We ran DFT-PBEsol on MgMn2Sn2O5 (Cm) (remark: not the ground state) and found that its first-shell ⟨d⟩ at the Mn site is 2.053 Å.
We ran DFT (r2SCAN) on MnSn (C2/m) and found that its first-shell ⟨d⟩ at the Mn site is 2.865 Å.